First-principles data

With CCSD(T)//ωB97X-D3(BJ), we obtain for the gas-phase dissociative electron attachment e⁻ + nHexNH2 → NH2CH2CH2CH2CH2 + C2H5⁻ (parent molecule: hexylamine) (remark: not checked against measurements) a thermodynamic threshold (T = 0 K) of 3.97 eV.

Calculations on Ir thermal ALD (CpIr(C2H4)2/purge/O₂/purge/H₂/purge) on Ir(111) (doses: 10 Pa for 2 s then 100 Pa for 10 s then 100 Pa for 10 s, with 5 s purges) with a mean-field microkinetic model on rev-vdW-DF2 (worse than guessing on published processes) (remark: this model missed its lab check; the model has no sink for the precursor's carbon, so any that stays limits growth; the precursor may go on decomposing, so the real window may end far lower; the film may be impure) yield a lower limit of the ALD temperature window (scanned from 50 to 400 °C) of 175 °C.

Calculations on the reaction O-H* + MoF6 → O-MoF5* + HF on amorphous Si2N2O with 1.7 NH2, 3.4 OH and 3.4 NH per nm² (1.18 nm² cell, gas at 10 Pa) with transition-state theory on rev-vdW-DF2//r2SCAN+rVV10 (remark: this method missed its lab check on sticking probabilities; includes a surface proton's move; its edge-sharing tetrahedra may be unusually reactive; one patch of a glass that a learned potential made; the slab has a lower form) yield an Arrhenius activation energy for reaction from the adsorbed state (250 °C) of 0.66 eV and a log10 of the rate constant from the adsorbed state in s⁻¹ at 250 °C of 6.7.

Calculations on the reaction C2H5O* → C2H4O + H* at a full inhibitor layer of ethanol (bound by EtOH → C2H5O* + ½ H2; 6.7 per nm²) on clean W(110) (1.48 nm² surface unit cell) with r2SCAN+rVV10 yield a Bader partial charge on the reacting C atom in the transition-state structure of 0.38 e, a Bader partial charge on the reacting O atom in the transition-state structure of -1.20 e and a Bader partial charge on the reacting H atom in the transition-state structure of -0.24 e.

With r2SCAN+rVV10, we obtain for a neutral C atom on Si's site in clean Si(001)-2×1, calculated in a cell of four dimers (1.18 nm² surface cell) (remark: its k-points omit Γ, so the gap may be too wide) a calculated gap of the thin slab with its surface states (with C in the fourth atomic layer (between the dimer rows)) of 0.36 eV and a calculated gap of the thin slab with its surface states (with C in the fourth atomic layer (under a dimer row)) of 0.37 eV.

With r2SCAN+rVV10//rev-vdW-DF2, we obtain for the reaction C6H6* → CHCHCHCHCHCH* on Co(0001) (remark: not checked against measurements) a reaction energy at infinite separation of the adsorbed species of 0.68 eV.

Calculations on gaseous AsH (name: arsenic monohydride) with ωB97X-D3(BJ) yield a ZPE of 0.138 eV and a harmonic vibrational frequency of 2220 cm^-1.

With ωB97M-V//ωB97X-D3(BJ), we obtain for the gas-phase dissociation RuH2Cl2⁻ → RuH2Cl⁻ + Cl (remark: not checked against measurements) a dissociation energy D_0 of 4.05 eV.

Calculations on the oxygen-vacancy pair (O_{N}–V_{Al}) in wurtzite AlN (charge +1, spin 3/2, about Cs symmetry, nucleus: Al with 4 N at 1.88 to 1.90 Å, 1.9 Å from the atom with the most spin, mean of 2 alike) with r2SCAN on HSE06 geometries (remark: a state with opposed spins is lower; the ground state is unsure) yield a ²⁷Al CQ of 4.23 MHz and a N↑ − N↓ in the atom's Voronoi cell of -0.001 electrons.

Calculations on perovskite BaTiO3 with 1 Ti for Ba and 1 Ba vacancy in 8 formula units (lowest arrangement found, stress-free, space group Pm, pseudocubic axes a ≤ b ≤ c) with DFT (PBEsol) (remark: not checked against measurements) yield a unit-cell dimension a of 3.848 angstrom, a unit cell parameter b of 3.860 angstrom, a cell length c of 4.338 angstrom, a V/f.u. of 64.42 Å³, an average bond angle at anions shared by neighboring octahedra of 160.3 degrees and a largest departure of a unit-cell angle from 90° of 1.8 degrees.

Calculations on gaseous InMe(OMe) (name: methoxo(methyl)indium) with r2SCAN-D4//ωB97X-D3(BJ) (remark: not checked against measurements) yield a first vertical ionization energy of 7.51 eV, an adiabatic ionization energy of 6.67 eV, an electron affinity at the fixed neutral geometry of 1.23 eV, an adiabatic electron affinity of 1.62 eV and a VDE (anion) of 1.90 eV.

Calculations on hexagonal ZrB₂ (P6/mmm) (AlB₂ prototype, fully relaxed shear in the (112̄2)[112̄3̄] slip system) with DFT (r2SCAN) yield a normal strain εn across the shear plane at γ = 1.4% of -0.1 %, a normal strain εn across the shear plane at γ = 3.5% of -0.1 %, a normal strain εn across the shear plane at γ = 7% of -0.2 %, a normal strain εn across the shear plane at γ = 10.5% of -0.2 %, a normal strain εn across the shear plane at γ = 14% of -0.2 % and a normal strain εn across the shear plane at γ = 17.5% of 0.0 %.